Simulation summary

ωB97M-V/SMD//B3LYP-D4 run on intermediate state in Ge-Se bond cleavage by HCl(aq) in GeSe modeled as the cluster GeH2(OH)-SeGeH3, 3 further explicit waters, etchant at 1 mol/L, its parts already together, associative path; at this point: adduct finished: Ge-Se Wiberg bond order (bond to the leaving group) = 0.94, intrinsic atomic orbital partial charge on the central germanium atom = 0.78 e, charge of the departing Se atom in the intrinsic atomic orbital basis = -0.35 e, Wiberg bond index of the newly formed Ge–Cl bond = 0.27